With DFT-r2SCAN, we obtain for DB_In (back bonds to 2 As + 1 O) near the HfO2/InAs interface on the In-terminated (001) face of InAs (0.3 Å into the InAs from interface 1, the upper cation-terminated (001) face of InAs against HfO2, total charge 0, reaction: among the atoms of In• + HF, a step that breaks As-In and F-H and forms As-H) (remark: one path at one site in one model; a more direct path may be much lower; only H's modes are counted; not checked against measurements) a ΔE_ZPE‡ (forward, H) of -0.142 eV, a forward-barrier shift from zero-point motion with deuterium of -0.100 eV, a ΔZPE of the reverse barrier with hydrogen of -0.086 eV, a ΔZPE of the reverse barrier with deuterium of -0.061 eV, a zero-point energy correction to the reaction energy, with hydrogen of -0.056 eV and a ΔE_ZPE (reaction, D) of -0.039 eV.
With BEEF-vdW + harmonic transition-state theory on rescaled rev-vdW-DF2 geometries and vibrations, we obtain for migration of the N atom deeper into Ti at its (0001) surface (1.9 N atoms/nm², from its most stable site up to 2.15 Å deep to that 2.15 to 4.3 Å deep) (remark: the same calculation in rev-vdW-DF2 missed its lab check; magnetic, but relaxed without spin) a log₁₀ k (T = 200 °C, k in s⁻¹) of -4.0, a log₁₀ k (T = 300 °C, k in s⁻¹) of -1.0 and a log₁₀ k (T = 400 °C, k in s⁻¹) of 1.1.
With DFT-r2SCAN, we obtain for Pt in an interstitial position in AlN (neutral) a Pt–Al distance to the 2nd nearest Al atom of 2.30 Å and a Pt–Al stretching force constant for the 2nd nearest Al atom of 11.8 eV/Å².
With DFT-PBEsol, we obtain for the band of the W-F stretch of F bonded to Ru and W (the higher in wavenumber of 2 such; one mode per cell) at the reacting site after the step WF6 → WF5* + F* on Ru(0001) with no preadsorbed species (1.0 nm² cell) (remark: not checked against measurements; the product may have lower forms) a per-cell infrared absorption intensity for light polarized normal to the surface of 0.0 km/mol.